Computed values

reaction Ru(cymene)(tmm)* + O* → Ru(cyclo[C(CH(CH3)2)CHCHC(CH2)CHCH])(tmm)* + OH* on Ru(0001), cymene: p-cymene, tmm: trimethylenemethane / harmonic transition-state theory on r2SCAN+rVV10//rev-vdW-DF2 (remark: the same calculation in rev-vdW-DF2 missed its lab check on barriers) / log10(kf/s⁻¹) at 200 °C, per site at unit coverages: -1.8 / log10(kf/s⁻¹) at 300 °C, per site at unit coverages: 0.7 / log10(kf/s⁻¹) at 400 °C, per site at unit coverages: 2.5 / log10 of the backward rate constant in site⁻¹ s⁻¹ at 300 °C and unit coverages: -24.9
conversion of adsorbed CH2CHCH2 and adsorbed oxygen into adsorbed CH2CCH2 and adsorbed OH on Mo(111) / harmonic transition-state theory on RPBE//rev-vdW-DF2 / log10(kf/s⁻¹) at 200 °C, per site at unit coverages: 1.4 / log10(kf/s⁻¹) at 300 °C, per site at unit coverages: 3.3 / log10(kf/s⁻¹) at 400 °C, per site at unit coverages: 4.8 / log10 of the backward rate constant in site⁻¹ s⁻¹ at 300 °C and unit coverages: 6.2